Computed values

According to PET-OMAD-S (machine-learned potential), Ti3Mo3C2O4 (space group P-3m1) has an elastic constant C44 of 114.4 GPa, a Poisson's ratio (Hill average) of 0.328, a longitudinal speed of sound in a polycrystal of 7.380 km/s, a transverse speed of sound in a polycrystal of 3.737 km/s and an elastic Debye temperature of 578.4 K.
At the DFT (PBE) level, a 2D sheet of MoReS4 (-0.8% biaxial strain in its plane) shows a work function of 4.48 eV.
At the SevenNet-l3i5 (machine-learned potential) level, HfNbO4 (space group I4_1md) shows a volume of 12.6 Å³/atom.
At the RPBE level, CuSbTeSe (space group R3m) (remark: doubtful: the gap is so narrow that the bands may be inverted) shows an electron effective mass of 0.06 m_e.
According to HSE06 hybrid DFT, HfSnS4 (space group Pc) has a theoretical band gap of 0.89 eV.
At the PW91 level, HfSiC2 (space group R3m) (remark: doubtful) shows a hole mass (harmonic mean over directions) of 1.321 m_e.
At the DFT (PBEsol) level, HfZrGe2O8 (space group I-4) (-1% biaxial strain in the (001) plane) shows an energy relative to the unstrained cell of 3.089 meV/atom and a mean in-plane stress, positive in tension of -4.784 GPa.
At the GFN1-xTB (tight binding) level, NbMoSe4 (space group P-6m2) (-3.6% biaxial strain in the (0001) plane, other dimensions held) (remark: doubtful: it relaxed to a cell whose proportions differ from the given one's by over 8%) shows a density of states within about 0.2 eV of the Fermi level of 0.791 states/eV per atom, an energy relative to the unstrained cell of 21.84 meV/atom and a mean in-plane stress, positive in tension of -5.564 GPa.
At the rSCAN level, NaLaTi2O6 (space group Fm-3m) shows a formation energy of -3.35 eV/atom.
According to DFT (PBE), Al5GaP6 (space group P31m) (+0.8% biaxial strain in the (0001) plane) has a lowest optical phonon at the zone centre (negative if imaginary) of 98.32 cm⁻¹.
According to DFT (PBE), a 2D sheet of ordered SnS1.8Se0.2 (+2% biaxial strain in its plane) (remark: doubtful) has an ionization potential of 6.46 eV.
At the DFT (PBE) level, PbTiO2S (space group P4/mmm) shows a volume of 15.7 Å³/atom.